hydrolytic cleavage of the silicon–oxygen bond of the SiO₂ model compound SiF₃-OSi(OH)₃ by H2O in an aqueous medium (2 additional explicit water molecules, pure water, associative mechanism) was studied in ωB97M-V/SMD//B3LYP-D4 (remark: this method missed its lab check), where its electronic energy of the adduct (third intermediate) referenced to the infinitely separated reactants equals -38.5 kJ mol⁻¹, its ΔE_elec of TS4 (Si–O cleavage) vs. separated reactants equals -29.6 kJ mol⁻¹ and its product complex (PC) electronic energy relative to infinitely separated reactants equals -37.1 kJ mol⁻¹.

Ti–O bond cleavage in the titanium silicate cluster model Ti(OSiH₃)₂(OH)–OSiH₃ by aqueous H₂O₂ with the reagent's O–O bond left intact (pathway with the entering group first bound to the metal, at 1 M etchant with 3 more explicit waters) was studied in ωB97M-V/SMD//B3LYP-D4 (remark: this method missed its lab check; includes the metal's uptake of water; the metal may hold too few waters; forms with a further bridge, which can be much lower, were left out), where its electronic energy of INT3 with respect to the isolated reactants, target bond still intact and a new group other than water coordinated to the metal equals -52.4 kJ mol⁻¹, its ΔE_elec(separated reactants → TS4, H transfer) equals -56.5 kJ mol⁻¹, its electronic energy of the fourth intermediate relative to the separated reactants (with the bond whole and a new group other than water on the metal) equals -78.3 kJ/mol, its electronic energy of the fifth intermediate relative to the separated reactants (with the bond whole and a new group other than water on the metal) equals -77.5 kJ/mol, its electronic energy ΔE of transition state 5 (Ti–O scission) with respect to the free reactants equals -71.1 kJ mol⁻¹ and its product complex (PC) electronic energy relative to infinitely separated reactants equals -81.4 kJ mol⁻¹.

Si–N bond cleavage by aqueous H₂F₃⁻ in the silicon nitride cluster model Si(NHSiH₃)F₂-NHSiH₃ (microsolvated by 3 extra waters, 1 mol/L etchant, associative route) was studied in ωB97M-V/SMD//B3LYP-D4 (remark: this method missed its lab check), where its electronic energy of the adduct (third intermediate) referenced to the infinitely separated reactants equals -116.2 kJ mol⁻¹, its fourth transition-state electronic energy relative to separated reactants (2×H transfer) equals -109.6 kJ mol⁻¹, its E(adduct INT4) − E(separated reactants) equals -175.5 kJ mol⁻¹ and its product complex (PC) electronic energy relative to infinitely separated reactants equals -196.2 kJ mol⁻¹.

Within ωB97M-V/SMD//B3LYP-D4, the aqueous cleavage of the Si-O bond of SiF3-OSi(OH)3 (a cluster model of SiO2) by F⁻ (4 further explicit waters, etchant at 1 mol/L, associative path) (remark: this method missed its lab check) is found to have an electronic energy of the adduct (third intermediate) referenced to the infinitely separated reactants of -94.9 kJ mol⁻¹, a ΔE_elec(separated reactants → TS4, H transfer) of -92.5 kJ mol⁻¹, an E(adduct INT4) − E(separated reactants) of -104.6 kJ mol⁻¹, an electronic energy ΔE of transition state 5 (Si–O scission) with respect to the free reactants of -95.1 kJ mol⁻¹ and a product complex (PC) electronic energy relative to infinitely separated reactants of -114.7 kJ mol⁻¹.

Within ωB97M-V/SMD//B3LYP-D4, the Si–O bond-breaking reaction of the HF₂⁻ anion with the zirconium silicate cluster SiF₃-OZr(OH)₃ in water (microsolvated by 3 extra waters, 1 mol/L etchant, associative route) (remark: this method missed its lab check; includes the metal's uptake of water; the metal may hold too few waters; forms with a further bridge, which can be much lower, were left out) is found to have an electronic energy of the adduct (third intermediate) referenced to the infinitely separated reactants of -180.7 kJ mol⁻¹, a ΔE_elec of TS4 (Si–O cleavage) vs. separated reactants of -113.4 kJ mol⁻¹ and a product complex (PC) electronic energy relative to infinitely separated reactants of -130.9 kJ mol⁻¹.

the aqueous cleavage of the Ti-O bond of TiF3-OSi(OH)3 (a cluster model of a silicate of Ti) by HF2⁻ (3 further explicit waters, etchant at 1 mol/L, a path on which the metal first binds the new group) was studied in ωB97M-V/SMD//B3LYP-D4 (remark: this method missed its lab check; includes the metal's uptake of water; the metal may hold too few waters; forms with a further bridge, which can be much lower, were left out), where its electronic energy of INT3 with respect to the isolated reactants, target bond still intact and a new group other than water coordinated to the metal equals -167.2 kJ mol⁻¹, its ΔE_elec of TS4 (Ti–O cleavage) vs. separated reactants equals -135.8 kJ mol⁻¹ and its product complex (PC) electronic energy relative to infinitely separated reactants equals -168.8 kJ mol⁻¹.